Compound; Space group; Case; Theory; Density of states at the Fermi level [states/(eV atom)]
CoSi2; Fm-3m; germanium atoms randomly occupying silicon lattice sites, 2.9 defects per 100 lattice sites, i.e. 4% of the Si sublattice; DFT-PBEsol; 0.32
Co; P63/mmc; randomly placed interstitial H atoms, 6.2 per 100 lattice sites, begun with parallel moments; LDA on PBEsol geometries; 0.82
Pt; Fm-3m; unsupported nanowire of diameter 1.25 nm with its axis along [100], made, 32 atoms/cell; r2SCAN on rescaled PBEsol geometries; 2.26
Cu; Fm-3m; phosphorus atoms randomly occupying copper lattice sites, 5.8 for every 100 atomic sites of the perfect crystal; LDA on PBEsol geometries; 0.30